gas-phase protolysis Co(acac)2 + HCOOH → Co(HCOO)(acac) + Hacac, Hacac: acetylacetone (enol), acac: acetylacetonate; ωB97X-D3(BJ); reacting Co-O bond length in reactant 1 1.95 Å; Co–O Mayer bond order in the first reactant (reacting bond) 0.97; first reactant's Hirshfeld charge on cobalt 0.43 e; d(H–O) of the reacting bond in the second reactant 0.97 Å; Mayer bond order (MBO) of the reactive H–O bond in the second reactant 0.95
gaseous Co(O)H2, name: dihydridooxocobalt; ωB97X-D3(BJ) (remark: a species has a lower, rearranged form; the neutral has a lower form); d(Co–O) 1.537 Å; Co–H distance (center to ligand) 1.447 Å; H–Co–H angle 97 °; hydrogen–cobalt–oxygen angle 107 °
gaseous CoO⁺, quintet, cation of: cobalt monoxide; ωB97X-D3(BJ); d(Co–O) 1.627 Å